{"formula": "CsSc4B4O2N", "sg": "R3m", "xc": "r2SCAN meta-GGA", "crystallographic density Dx [g/cc]": 4.56, "formation energy ΔEcp relative to the most competing phases [meV atom⁻¹]": 146, "E_coh per atom [eV/atom]": 6.02, "density of states at the Fermi level [per eV per atom]": 0.21}
{"formula": "Nb3Te2Br4", "sg": "C2/m", "xc": "r2SCAN+D4", "crystallographic density Dx [g/cc]": 5.94, "formation energy ΔEcp relative to the most competing phases [meV atom⁻¹]": 22, "density of states at the Fermi level [per eV per atom]": 0.20}
{"formula": "KNa7", "sg": "Fm-3m", "xc": "r2SCAN meta-GGA", "crystallographic density Dx [g/cc]": 0.99, "formation energy ΔEcp relative to the most competing phases [meV atom⁻¹]": 25, "E_coh per atom [eV/atom]": 1.02, "density of states at the Fermi level [per eV per atom]": 0.49}
{"formula": "MgSc3ZrN5", "sg": "Cm, No. 8", "xc": "r2SCAN meta-GGA", "crystallographic density Dx [g/cc]": 4.67, "formation energy ΔEcp relative to the most competing phases [meV atom⁻¹]": 1, "E_coh per atom [eV/atom]": 6.29}
{"formula": "La6AuTe5", "sg": "P-3m1, No. 164", "xc": "r2SCAN+D4", "crystallographic density Dx [g/cc]": 6.92, "formation energy ΔEcp relative to the most competing phases [meV atom⁻¹]": 27, "density of states at the Fermi level [per eV per atom]": 0.64}
{"formula": "MgZn2Be3S6", "sg": "Pna2_1, No. 33", "xc": "r2SCAN meta-GGA", "crystallographic density Dx [g/cc]": 3.00, "formation energy ΔEcp relative to the most competing phases [meV atom⁻¹]": 30, "E_coh per atom [eV/atom]": 4.00}
{"formula": "Na2MgSn", "sg": "P6_3/mmc, No. 194", "xc": "r2SCAN meta-GGA", "crystallographic density Dx [g/cc]": 2.85, "formation energy ΔEcp relative to the most competing phases [meV atom⁻¹]": -39, "E_coh per atom [eV/atom]": 2.07}
{"formula": "ScCoSi2", "sg": "P63/mmc", "xc": "r2SCAN meta-GGA", "crystallographic density Dx [g/cc]": 4.69, "E_coh per atom [eV/atom]": 5.25, "density of states at the Fermi level [per eV per atom]": 0.099}
{"formula": "Hf2SnN MAX phase", "sg": "P6_3/mmc, No. 194", "xc": "GGA-PBEsol", "crystallographic density Dx [g/cc]": 12.48, "formation energy ΔEcp relative to the most competing phases [meV atom⁻¹]": 26, "density of states at the Fermi level [per eV per atom]": 0.37}
{"formula": "HfNiGe", "sg": "Pnma, No. 62", "xc": "r2SCAN meta-GGA", "crystallographic density Dx [g/cc]": 11.33, "formation energy ΔEcp relative to the most competing phases [meV atom⁻¹]": 37, "E_coh per atom [eV/atom]": 5.73, "density of states at the Fermi level [per eV per atom]": 0.12}
{"formula": "Ge3B7As3N7", "sg": "P-3", "xc": "r2SCAN meta-GGA", "crystallographic density Dx [g/cc]": 3.48, "formation energy ΔEcp relative to the most competing phases [meV atom⁻¹]": 13, "E_coh per atom [eV/atom]": 5.83}
{"formula": "PtCu8", "sg": "I4/mmm, No. 139", "xc": "r2SCAN meta-GGA", "crystallographic density Dx [g/cc]": 10.89, "formation energy ΔEcp relative to the most competing phases [meV atom⁻¹]": 5, "E_coh per atom [eV/atom]": 4.17, "density of states at the Fermi level [per eV per atom]": 0.28}
{"formula": "CuZn36Se36", "sg": "P3m1, No. 156", "xc": "r2SCAN meta-GGA", "crystallographic density Dx [g/cc]": 5.29, "E_coh per atom [eV/atom]": 2.82, "density of states at the Fermi level [per eV per atom]": 0.051}
{"formula": "MgB", "sg": "R-3m, No. 166", "xc": "r2SCAN meta-GGA", "crystallographic density Dx [g/cc]": 2.31, "E_coh per atom [eV/atom]": 4.08, "density of states at the Fermi level [per eV per atom]": 0.225}
{"formula": "Na2HgTe", "sg": "Fm-3m", "xc": "r2SCAN+rVV10", "crystallographic density Dx [g/cc]": 5.82, "formation energy ΔEcp relative to the most competing phases [meV atom⁻¹]": 64, "E_coh per atom [eV/atom]": 2.14}
{"formula": "Ga32As31", "sg": "P-43m", "xc": "r2SCAN+rVV10", "crystallographic density Dx [g/cc]": 5.31, "formation energy ΔEcp relative to the most competing phases [meV atom⁻¹]": 47, "E_coh per atom [eV/atom]": 3.43, "density of states at the Fermi level [per eV per atom]": 0.12}
{"formula": "La2PbBi", "sg": "I4_1/amd, No. 141", "xc": "r2SCAN+rVV10", "crystallographic density Dx [g/cc]": 8.25, "formation energy ΔEcp relative to the most competing phases [meV atom⁻¹]": 15, "E_coh per atom [eV/atom]": 4.56, "density of states at the Fermi level [per eV per atom]": 0.54}
{"formula": "orthorhombic LuFeO3", "xc": "r2SCAN meta-GGA", "crystallographic density Dx [g/cc]": 8.48, "formation energy ΔEcp relative to the most competing phases [meV atom⁻¹]": -6, "E_coh per atom [eV/atom]": 6.25, "experiment": "density = 8.46 g/cm³ (single crystal, X-ray density, X-ray diffraction)"}
{"formula": "MnFe5Si4", "sg": "Cmcm, No. 63", "xc": "r2SCAN meta-GGA", "crystallographic density Dx [g/cc]": 6.21, "formation energy ΔEcp relative to the most competing phases [meV atom⁻¹]": 96, "E_coh per atom [eV/atom]": 4.71, "density of states at the Fermi level [per eV per atom]": 0.45}
{"formula": "Ba2CaZrH2O4", "sg": "P4/mbm, No. 127", "xc": "r2SCAN meta-GGA", "crystallographic density Dx [g/cc]": 5.02, "E_coh per atom [eV/atom]": 5.38}
{"formula": "Ag21Cu3Si7BO32", "sg": "R3, No. 146", "xc": "r2SCAN meta-GGA", "crystallographic density Dx [g/cc]": 6.57, "formation energy ΔEcp relative to the most competing phases [meV atom⁻¹]": 66, "E_coh per atom [eV/atom]": 4.35, "density of states at the Fermi level [per eV per atom]": 0.31}
{"formula": "CaYHf8C3N7", "sg": "P2/m, No. 10", "xc": "r2SCAN meta-GGA", "crystallographic density Dx [g/cc]": 11.37, "formation energy ΔEcp relative to the most competing phases [meV atom⁻¹]": 6, "E_coh per atom [eV/atom]": 7.41, "density of states at the Fermi level [per eV per atom]": 0.18}
{"formula": "CoGeTe", "sg": "Pbca, No. 61", "xc": "r2SCAN meta-GGA", "crystallographic density Dx [g/cc]": 8.08, "formation energy ΔEcp relative to the most competing phases [meV atom⁻¹]": 18, "E_coh per atom [eV/atom]": 3.75}
{"formula": "Ca4Bi2Se", "sg": "Fd-3m, No. 227", "xc": "r2SCAN meta-GGA", "crystallographic density Dx [g/cc]": 4.02, "formation energy ΔEcp relative to the most competing phases [meV atom⁻¹]": 206, "E_coh per atom [eV/atom]": 3.42}
{"formula": "LuYO3", "sg": "P63cm", "xc": "r2SCAN meta-GGA", "crystallographic density Dx [g/cc]": 7.18, "E_coh per atom [eV/atom]": 7.20}
{"formula": "GeO2", "sg": "Pbcn, No. 60", "xc": "r2SCAN meta-GGA", "crystallographic density Dx [g/cc]": 6.29, "formation energy ΔEcp relative to the most competing phases [meV atom⁻¹]": 26, "E_coh per atom [eV/atom]": 4.98, "experiment": "GeO2 (amorphous): density = 3.63 g/cm³ (290 K); GeO2 (rutile, P42/mnm): cohesive energy = 340.9 kcal/mol"}
{"formula": "orthorhombic La4Ni3O10", "sg": "Cmce, No. 64", "xc": "r2SCAN meta-GGA", "crystallographic density Dx [g/cc]": 7.15, "formation energy ΔEcp relative to the most competing phases [meV atom⁻¹]": -2, "E_coh per atom [eV/atom]": 6.11, "density of states at the Fermi level [per eV per atom]": 0.11, "experiment": "La4Ni3O10 (Fmmm): density = 7.16 g/cm³ (powder, 298 K, from literature cell parameters, X-ray density)"}
{"formula": "BaBiInS4", "sg": "Pnma, No. 62", "xc": "r2SCAN+rVV10", "crystallographic density Dx [g/cc]": 5.55, "formation energy ΔEcp relative to the most competing phases [meV atom⁻¹]": 15, "E_coh per atom [eV/atom]": 4.01}
{"formula": "LaCu16Be7AlGe7Se32", "sg": "P-42m, No. 111", "xc": "HSE06 hybrid DFT", "crystallographic density Dx [g/cc]": 5.27, "formation energy ΔEcp relative to the most competing phases [meV atom⁻¹]": 47}
{"formula": "NaTl5Sr9O12", "sg": "P31m, No. 157", "xc": "r2SCAN+rVV10", "crystallographic density Dx [g/cc]": 6.66, "E_coh per atom [eV/atom]": 4.70}
{"formula": "ScSbO4", "sg": "P21212", "xc": "r2SCAN+rVV10", "crystallographic density Dx [g/cc]": 5.55, "E_coh per atom [eV/atom]": 5.67}
{"formula": "ReSbO5", "sg": "P2_12_12_1, No. 19", "xc": "r2SCAN meta-GGA", "crystallographic density Dx [g/cc]": 5.24, "formation energy ΔEcp relative to the most competing phases [meV atom⁻¹]": 51, "E_coh per atom [eV/atom]": 5.07}